a-InGaZnO<sub>4</sub> (cooling rate 3 K/ps), In atom (bonded to 6 O; 2.74 Å from the defect) at interstitial H (charge +1; as a hydroxyl; nearest metals Zn at 2.3 Å, In at 2.7 Å, In at 2.7 Å, In at 2.8 Å and Zn at 3.0 Å) by r2SCAN (remark: not checked against measurements; a learned potential made the glass; without the cell's charged background, about 0.2 eV higher per unit of positive charge; with the core hole its sign may differ) => initial-state In 1s core-level shift (CLS) from the mean In binding energy in the defect-free film -0.02 eV, defect-induced initial-state shift in the In 1s binding energy of the same atom 0.19 eV